Compound, System, Functional, Remark, net Bader charge on the Si atom [e], Summed ligand Bader charge [e], Distance the Si atom is displaced outwards [Å], "Shortest Si-surface bond distance, d_min [Å]", "Remaining surface coordination of the Si atom, ligands excluded"
amorphous SiO2 with 1.4 free OH per nm², "top Si atom (originally bonded to 4 O) carrying 3 tfac (the surface has 3 H on its O atoms; tfac = trifluoroacetylacetonate), 1.45 nm² cell", r2SCAN+rVV10, "another bridge of the slab opens too; crowded by its periodic images; one patch of a glass that a learned potential made; the site is in a strained three-membered ring; the surface is metastable, as it has a lower form", 3.37, -2.49, 2.81, 1.67, 1